Calculated properties

r2SCAN+rVV10 run on amorphous ZrO2, reaction Zr-O + H2O → Zr-OH + H-O of one molecule with one Zr-O bond, at one 1.96 Å bond picked for a low product, with the attacked Zr bonded to 6 O, and the leaving O to 2 Zr at an angle of 146° to the bond (remark: not checked against measurements; a learned potential made the glass; other bonds change too; the search is unsure in glasses with a metal) finished: pre-reaction complex (PRC) formation energy from the free gas molecule and the empty glass host = -0.83 eV
PBE0-D3(BJ) on r2SCAN+rVV10 geometries run on a-SiCN:H (39 at.% H, Si36N22C28H54), reaction Si-C + HBr → Si-Br + H-C of one molecule with one Si-C bond, attack on Si bonded to 1 N and 3 C, cleaving one typical 1.87 Å bond to C that carries 2 H and 2 Si, at 105°, 113° and 117° to that bond (remark: not checked against measurements; the glass is a bond-switching model) finished: pre-reaction complex (PRC) formation energy from the free gas molecule and the empty glass host = -0.48 eV
r2SCAN on r2SCAN+rVV10 geometries run on carbon-doped oxide (SiCOH) with two CH3 for every three Si (amorphous Si27C18O45H54 model), reaction Si-CH3 + HF → Si-F + CH4 of one molecule with one Si-CH3 bond, one bond chosen for a low TS, 1.83 Å long, coordination 3 O + 1 C at the attacked Si and 3 H + 1 Si at the leaving C, angles to the bond at that C 109°, 110°, 113° (remark: not checked against measurements; the glass is a bond-switching model) finished: pre-reaction complex (PRC) formation energy from the free gas molecule and the empty glass host = -0.29 eV
PBE0-D3(BJ) on r2SCAN+rVV10 geometries run on Si30C10O55H30 supercell representing OSG (SiCOH) with 1 terminal methyl per 3 Si, reaction Si-O + H2 → Si-H + H-O of one molecule with one Si-O bond, breaking one 1.63 Å bond, chosen for its low saddle-point energy, between an attacked Si with 4 O ligands and a leaving O linking 2 Si at an angle of 126° (remark: not checked against measurements; the glass is a bond-switching model) finished: pre-reaction complex (PRC) formation energy from the free gas molecule and the empty glass host = -0.13 eV
r2SCAN+rVV10 run on amorphous CaMgSi2O6, reaction Si-O + H2O → Si-OH + H-O of one molecule with one Si-O bond, at one 1.61 Å bond picked for a low transition state, with the attacked Si bonded to 4 O, and the leaving O to 1 Si and 3 Ca at angles of 94°, 105° and 136° to the bond (remark: not checked against measurements; a learned potential made the glass; other bonds change too; the search is unsure in glasses with a metal) finished: pre-reaction complex (PRC) formation energy from the free gas molecule and the empty glass host = -0.82 eV
rev-vdW-DF2 on r2SCAN+rVV10 geometries run on amorphous SiOCN with 11 at.% H (Si40O40N18C10H14 model), reaction Si-N + NH3 → Si-NH2 + H-N of one molecule with one Si-N bond, for cleavage of one 1.8 Å bond selected for low transition-state energy, the Si under attack bound to 1 O, 2 N and 1 C, the leaving N to 3 Si at 111° and 131° from the bond (remark: not checked against measurements; the glass is a bond-switching model; other bonds change too) finished: pre-reaction complex (PRC) formation energy from the free gas molecule and the empty glass host = -0.28 eV
r2SCAN on r2SCAN+rVV10 geometries run on a-Si4O5N2, reaction Si-O + HF → Si-F + H-O of one molecule with one Si-O bond, one typical bond, r = 1.59 Å, θ(Si–O–Si) = 128°, nearest neighbors of attacked Si: 4 O, of leaving O: 2 Si (remark: not checked against measurements; a learned potential made the glass) finished: pre-reaction complex (PRC) formation energy from the free gas molecule and the empty glass host = -0.27 eV
r2SCAN+rVV10 run on a-AlN, reaction Al-N + H2 → Al-H + H-N of one molecule with one Al-N bond, one site picked for a low TS, d(Al–N) = 2.04 Å, CN(attacked Al) = 4 N, CN(leaving N) = 4 Al, ∠Al–N–Al = 87°, 114°, 116° to the bond (remark: not checked against measurements; a learned potential made the glass; the search is unsure in glasses with a metal) finished: pre-reaction complex (PRC) formation energy from the free gas molecule and the empty glass host = 0.42 eV
r2SCAN on r2SCAN+rVV10 geometries run on a-SiC:H with 42 at.% H (modeled as Si40C44H60), reaction Si-C + HF → Si-F + H-C of one molecule with one Si-C bond, at one typical 1.89 Å bond of the attacked SiC4 unit, leaving-group C attached to 2 H and 2 Si, its other bonds at 105°, 107° and 115° to this one (remark: not checked against measurements; the glass is a bond-switching model) finished: pre-reaction complex (PRC) formation energy from the free gas molecule and the empty glass host = -0.17 eV
r2SCAN on r2SCAN+rVV10 geometries run on amorphous Si36F8O68 representing fluorosilicate glass (SiOF) with 7 at.% F, reaction Si-F + NH3 → Si-NH2 + HF of one molecule with one Si-F bond, at one 1.58 Å bond picked for a low transition state, with the attacked Si bonded to F at 1.58, O at 1.60, O at 1.61 and O at 1.62 Å, and the leaving F to Si at 1.58 Å, the 1st of 2 such (remark: not checked against measurements; the glass is a bond-switching model) finished: pre-reaction complex (PRC) formation energy from the free gas molecule and the empty glass host = 0.00 eV
rev-vdW-DF2 on r2SCAN+rVV10 geometries run on amorphous SiBCN with 8% H (modelled as Si28B24N54C8H10), reaction B-N + H2 → B-H + H-N of one molecule with one B-N bond, at one 1.44 Å bond picked for a low product, with the attacked B bonded to 2 N and 1 C, and the leaving N to 1 H and 2 B at angles of 104° and 114° to the bond (remark: not checked against measurements; the glass is a bond-switching model; this glass's gap and easiest reactions may be those of defects) finished: pre-reaction complex (PRC) formation energy from the free gas molecule and the empty glass host = 0.06 eV
r2SCAN on r2SCAN+rVV10 geometries run on a-HfSiO4, reaction Hf-O + HCl → Hf-Cl + H-O of one molecule with one Hf-O bond, r(Hf–O) = 1.99 Å, θ(Hf–O–Si) = 109°, one bond selected for low E_TS, attacked Hf CN = 5 (O), leaving O CN = 1 (Si) + 1 (Hf) (remark: not checked against measurements; a learned potential made the glass; the search is unsure in glasses with a metal) finished: pre-reaction complex (PRC) formation energy from the free gas molecule and the empty glass host = -0.20 eV
r2SCAN on r2SCAN+rVV10 geometries run on a-Hf2Si2O5N2, reaction Si-N + NH3 → Si-NH2 + H-N of one molecule with one Si-N bond, one representative bond, length 1.72 Å, reacting Si center with 2 O and 2 N neighbors, departing N with 3 Si at 109° and 128° relative to the bond (remark: not checked against measurements; a learned potential made the glass; the search is unsure in glasses with a metal) finished: pre-reaction complex (PRC) formation energy from the free gas molecule and the empty glass host = 0.60 eV
rev-vdW-DF2 on r2SCAN+rVV10 geometries run on sp²-bonded a-BN, reaction B-N + H2 → B-H + H-N of one molecule with one B-N bond, representative scissile bond of 1.44 Å, attacked B center 3-fold coordinated by N, departing N 3-fold by B, angled 110° and 119° from that bond (remark: not checked against measurements; the glass is a bond-switching model) finished: pre-reaction complex (PRC) formation energy from the free gas molecule and the empty glass host = -0.05 eV
rev-vdW-DF2 on r2SCAN+rVV10 geometries run on amorphous SiN:H network in which H makes up 20% of the atoms (Si44N62H26 cell), reaction Si-N + H2 → Si-H + H-N of one molecule with one Si-N bond, representative scissile bond of 1.71 Å, attacked Si center 4-fold coordinated by N, departing N 3-fold by Si, angled 111° and 131° from that bond (remark: not checked against measurements; the glass is a bond-switching model) finished: pre-reaction complex (PRC) formation energy from the free gas molecule and the empty glass host = 0.44 eV
r2SCAN+rVV10 run on low-density SiO2 glass, reaction Si-O + HF → Si-F + H-O of one molecule with one Si-O bond, one typical bond, r = 1.62 Å, θ(Si–O–Si) = 129°, nearest neighbors of attacked Si: 4 O, of leaving O: 2 Si (remark: not checked against measurements; the glass is a bond-switching model) finished: pre-reaction complex (PRC) formation energy from the free gas molecule and the empty glass host = -0.45 eV
r2SCAN+rVV10 run on borophosphosilicate glass with three B and two P to 14 Si (modelled as Si28B6P4O75), reaction B-O + H2O → B-OH + H-O of one molecule with one B-O bond, at one 1.36 Å bond picked for a low transition state, with the attacked B bonded to 3 O, and the leaving O to 1 B and 1 Si at an angle of 160° to the bond (remark: not checked against measurements; the glass is a bond-switching model) finished: pre-reaction complex (PRC) formation energy from the free gas molecule and the empty glass host = -0.58 eV
r2SCAN+rVV10 run on methyl-terminated OSG (SiCOH) with Me/Si = 1.0 (Si22C22O33H66 cell), reaction Si-CH3 + HCl → Si-Cl + CH4 of one molecule with one Si-CH3 bond, attack on Si bonded to 3 O and 1 C, cleaving one typical 1.84 Å bond to C that carries 3 H and 1 Si, at 111°, 111° and 111° to that bond (remark: not checked against measurements; the glass is a bond-switching model) finished: pre-reaction complex (PRC) formation energy from the free gas molecule and the empty glass host = -0.49 eV
r2SCAN on r2SCAN+rVV10 geometries run on CH2-bridged OSG (SiCOH) with CH2 at 25% of the bridging sites (modeled as Si32C16O48H32), reaction Si-O + NH3 → Si-NH2 + H-O of one molecule with one Si-O bond, scissile bond of 1.62 Å chosen to give a low-energy product, attacked Si center 4-fold coordinated by O, departing O 2-fold by Si with a bond angle of 131° (remark: not checked against measurements; the glass is a bond-switching model) finished: pre-reaction complex (PRC) formation energy from the free gas molecule and the empty glass host = -0.27 eV
r2SCAN on r2SCAN+rVV10 geometries run on amorphous SiOC (9 at.% C, no H, modeled as Si42C10O64), reaction Si-O + HCl → Si-Cl + H-O of one molecule with one Si-O bond, for one reaction site picked to give a low-energy product, where O joining 2 Si at 125° is displaced from Si bonded to 3 O and 1 C, breaking a 1.68 Å bond (remark: not checked against measurements; the glass is a bond-switching model) finished: pre-reaction complex (PRC) formation energy from the free gas molecule and the empty glass host = -0.23 eV
rev-vdW-DF2 on r2SCAN+rVV10 geometries run on a-TiO2, reaction Ti-O + NH3 → Ti-NH2 + H-O of one molecule with one Ti-O bond, one typical bond, r = 1.82 Å, θ(Ti–O–Ti) = 146°, nearest neighbors of attacked Ti: 5 O, of leaving O: 2 Ti (remark: not checked against measurements; a learned potential made the glass; other bonds change too; the search is unsure in glasses with a metal) finished: pre-reaction complex (PRC) formation energy from the free gas molecule and the empty glass host = 1.13 eV
r2SCAN on r2SCAN+rVV10 geometries run on a-MgAl2O4, reaction Al-O + H2O → Al-OH + H-O of one molecule with one Al-O bond, for cleavage of one typical 1.91 Å bond between the Al under attack (bound to 6 O) and the departing O (bound to 3 Al and 1 Mg, at 91°, 95° and 166° to that bond) (remark: not checked against measurements; a learned potential made the glass; other bonds change too; the search is unsure in glasses with a metal) finished: pre-reaction complex (PRC) formation energy from the free gas molecule and the empty glass host = -0.39 eV
r2SCAN on r2SCAN+rVV10 geometries run on a-HfO2, reaction Hf-O + H2 → Hf-H + H-O of one molecule with one Hf-O bond, scissile bond of 1.91 Å chosen to give a low-energy product, attacked Hf center 6-fold coordinated by O, departing O 2-fold by Hf with a bond angle of 140° (remark: not checked against measurements; a learned potential made the glass; other bonds change too; the search is unsure in glasses with a metal) finished: pre-reaction complex (PRC) formation energy from the free gas molecule and the empty glass host = 0.96 eV
rev-vdW-DF2 on r2SCAN+rVV10 geometries run on amorphous C96H54 (a-C:H, [H] = 36 at.%), reaction C=C + HF → C(F)-CH of one molecule with one C=C bond, at one 1.35 Å bond picked as typical, with the attacked C bonded to 3 C, and the double bond's other C to 1 H and 2 C at angles of 120° and 124° to the bond (remark: not checked against measurements; the glass is a bond-switching model) finished: pre-reaction complex (PRC) formation energy from the free gas molecule and the empty glass host = -0.34 eV
r2SCAN+rVV10 run on amorphous LaAlO3, reaction La-O + NH3 → La-NH2 + H-O of one molecule with one La-O bond, at one 2.28 Å bond picked for a low transition state, with the attacked La bonded to 6 O, and the leaving O to 3 La at angles of 103° and 114° to the bond (remark: not checked against measurements; a learned potential made the glass; other bonds change too; the search is unsure in glasses with a metal) finished: pre-reaction complex (PRC) formation energy from the free gas molecule and the empty glass host = -0.92 eV
r2SCAN on r2SCAN+rVV10 geometries run on a-Zr2Al2O7, reaction Al-O + NH3 → Al-NH2 + H-O of one molecule with one Al-O bond, for one 1.85 Å Al–O bond chosen for a low-energy transition state, attacked Al bonded to 5 O, leaving O bonded to 1 Al and 3 Zr at 91°, 101° and 110° to that bond (remark: not checked against measurements; a learned potential made the glass; the search is unsure in glasses with a metal) finished: pre-reaction complex (PRC) formation energy from the free gas molecule and the empty glass host = 0.01 eV
PBE0-D3(BJ) on r2SCAN+rVV10 geometries run on a-Si3N4, reaction Si-N + NH3 → Si-NH2 + H-N of one molecule with one Si-N bond, representative scissile bond of 1.74 Å, attacked Si center 4-fold coordinated by N, departing N 3-fold by Si, angled 109° and 130° from that bond (remark: not checked against measurements; a learned potential made the glass; other bonds change too) finished: pre-reaction complex (PRC) formation energy from the free gas molecule and the empty glass host = 1.05 eV
r2SCAN on r2SCAN+rVV10 geometries run on a-Nb2O5, reaction Nb-O + H2O → Nb-OH + H-O of one molecule with one Nb-O bond, one typical bond, r = 2.05 Å, θ(Nb–O–Nb) = 110°, nearest neighbors of attacked Nb: 7 O, of leaving O: 2 Nb (remark: not checked against measurements; a learned potential made the glass; other bonds change too; the search is unsure in glasses with a metal) finished: pre-reaction complex (PRC) formation energy from the free gas molecule and the empty glass host = -0.66 eV
PBE0-D3(BJ) on r2SCAN+rVV10 geometries run on P-doped silica glass (PSG, atomic P/Si = 1/8, Si32P4O74 supercell), reaction P=O + H2O → P(OH)-OH of one molecule with one P=O bond, one typical 1.45 Å bond, attacked P center with r_P–O = 1.45/1.57/1.57/1.58 Å, O of P=O coordinated by 1 P (remark: not checked against measurements; the glass is a bond-switching model) finished: pre-reaction complex (PRC) formation energy from the free gas molecule and the empty glass host = -0.41 eV
PBE0-D3(BJ) on r2SCAN+rVV10 geometries run on silicon-rich amorphous SiN:H containing 13 at.% hydrogen (modeled as Si52N56H16), reaction Si-N + HF → Si-F + H-N of one molecule with one Si-N bond, at one 1.79 Å bond picked for a low product, with the attacked Si bonded to 3 N and 1 Si, and the leaving N to 3 Si at angles of 111° and 128° to the bond (remark: not checked against measurements; the glass is a bond-switching model) finished: pre-reaction complex (PRC) formation energy from the free gas molecule and the empty glass host = -0.19 eV
r2SCAN+rVV10 run on a-Si2N2O, reaction Si-O + HF → Si-F + H-O of one molecule with one Si-O bond, site selected as typical, Si–O distance 1.64 Å, first shell of 1 O and 3 N for the attacked Si and 2 Si for the leaving O, Si–O–Si = 114° (remark: not checked against measurements; a learned potential made the glass) finished: pre-reaction complex (PRC) formation energy from the free gas molecule and the empty glass host = -0.11 eV
r2SCAN on r2SCAN+rVV10 geometries run on a-Al2SiO5, reaction Al-O + H2O → Al-OH + H-O of one molecule with one Al-O bond, reaction at one typical 1.87 Å bond, where the attacked Al has 5 O ligands and the departing O binds 4 Al at 84°, 123° and 138° to that bond (remark: not checked against measurements; a learned potential made the glass; other bonds change too; the search is unsure in glasses with a metal) finished: pre-reaction complex (PRC) formation energy from the free gas molecule and the empty glass host = -0.27 eV